When SnGaPtBaGe (space group No. 39) (m/n superlattice, m = 1, n = 1) is calculated with HSE06 hybrid DFT, the density of states within about 0.4 eV of the Fermi level is 0.288 states/eV per atom.
When Sr2Ni4GaGe (space group Pmm2) (1 + 1 superlattice) is calculated with DFT-LDA (remark: doubtful: the average over energy may be far from the value at the Fermi level itself, and can even change the other way), the density of states within about 0.4 eV of the Fermi level is 0.505 states/eV per atom.
We ran DFT (PBEsol) on FeV₂ (space group No. 139) and found that its density of states within about 0.4 eV of the Fermi level is 1.081 states/eV per atom, its spin polarisation near the Fermi level is 15.66 %, its largest spin moment on one atom is 0.391 μB, its magnetocrystalline anisotropy (positive for an easy axis) is -0.001 meV/atom, its magnetocrystalline anisotropy per volume (positive for an easy axis) is -0.013 MJ/m³ and its orbital moment of the most magnetic element is 0.005 μB.
When SiGe₃C (space group No. 44) is calculated with r2SCAN-L, the density of states within about 0.4 eV of the Fermi level is 0.042 states/eV per atom.
We ran rVV10 on Mo2FeCoIr4 (space group Pmmm) (2 + 2 superlattice) and found that its density of states within about 0.4 eV of the Fermi level is 0.889 states/eV per atom.
We ran rSCAN on AgPtIr₂W₂Mo₂ (space group No. 25) (m/n superlattice, m = 1, n = 1) and found that its density of states within about 0.4 eV of the Fermi level is 0.546 states/eV per atom.
We ran DFT (PBEsol) on RuTiZrHfN₄ (space group No. 6) (m/n superlattice, m = 2, n = 2) and found that its density of states within about 0.4 eV of the Fermi level is 0.262 states/eV per atom.
When Cu₆PtNi (space group No. 129) (m/n superlattice, m = 2, n = 2) is calculated with DFT (PBEsol), the density of states within about 0.4 eV of the Fermi level is 0.421 states/eV per atom.
We ran DFT (PBEsol) on Ni₃Fe₃C₂ (space group No. 149) (m/n superlattice, m = 2, n = 2) and found that its density of states within about 0.4 eV of the Fermi level is 0.838 states/eV per atom and its spin polarisation near the Fermi level is -23.88 %.
We ran DFT (PBEsol) on WMoVSi₃C₆ (space group No. 156) (m/n superlattice, m = 1, n = 1) and found that its density of states within about 0.4 eV of the Fermi level is 0.435 states/eV per atom.
When AuAgPdSe (space group No. 12) (m/n superlattice, m = 2, n = 2) is calculated with SCAN+rVV10, the density of states within about 0.4 eV of the Fermi level is 0.280 states/eV per atom.
We ran TM on PbInTi₄ (space group No. 12) (m/n superlattice, m = 2, n = 2) and found that its density of states within about 0.4 eV of the Fermi level is 1.072 states/eV per atom.
We ran mBEEF on Co5Cu (space group P-6m2) and found that its density of states within about 0.4 eV of the Fermi level is 0.767 states/eV per atom, its spin polarisation near the Fermi level is -65.46 % and its largest spin moment on one atom is 1.800 μB.
When Ga₂Pu (space group No. 191) is calculated with r2SCAN meta-GGA, the density of states within about 0.4 eV of the Fermi level is 1.008 states/eV per atom, the spin polarisation near the Fermi level is 48.85 % and the largest spin moment on one atom is 5.329 μB.
When AlScTe₂ (space group No. 187) (m/n superlattice, m = 2, n = 2) is calculated with HSE06 hybrid DFT, the density of states within about 0.4 eV of the Fermi level is 0.255 states/eV per atom and the highest zone-centre vibration of the computed cell is 281.3 cm⁻¹.
We ran WC on Sn₂Ni₂CaSrGe₄ (space group No. 39) (m/n superlattice, m = 2, n = 2) and found that its density of states within about 0.4 eV of the Fermi level is 0.350 states/eV per atom.
When In₂Ag₃Cu₃ (space group No. 166) (m/n superlattice, m = 1, n = 1) is calculated with WC, the density of states within about 0.4 eV of the Fermi level is 0.309 states/eV per atom.
We ran OFR2 on Co₄NbMn (space group No. 216) (m/n superlattice, m = 1, n = 1) and found that its density of states within about 0.4 eV of the Fermi level is 1.069 states/eV per atom, its spin polarisation near the Fermi level is -50.79 % and its largest spin moment on one atom is 3.485 μB.
We ran HSE06 hybrid DFT on Cu₄PbCaO₆ (space group No. 25) (m/n superlattice, m = 1, n = 1) and found that its density of states within about 0.4 eV of the Fermi level is 0.220 states/eV per atom.
We ran DFT-LDA on Al₂RuCu (space group No. 123) (m/n superlattice, m = 4, n = 4) and found that its density of states within about 0.4 eV of the Fermi level is 0.449 states/eV per atom.
We ran r2SCAN meta-GGA on Ni₂PdCo (space group No. 166) and found that its density of states within about 0.4 eV of the Fermi level is 1.036 states/eV per atom, its spin polarisation near the Fermi level is -68.98 % and its largest spin moment on one atom is 2.037 μB.
When Rh₂MoTa (space group No. 123) (m/n superlattice, m = 1, n = 1) is calculated with r2SCAN meta-GGA, the density of states within about 0.4 eV of the Fermi level is 0.679 states/eV per atom.
When Pb₂Rh₃Ba (space group No. 191) is calculated with r2SCAN meta-GGA, the density of states within about 0.4 eV of the Fermi level is 0.456 states/eV per atom.
When Ni₂Pt₄Zr₃Hf₃ (space group No. 2) (m/n superlattice, m = 2, n = 2) is calculated with r2SCAN+rVV10, the density of states within about 0.4 eV of the Fermi level is 0.656 states/eV per atom.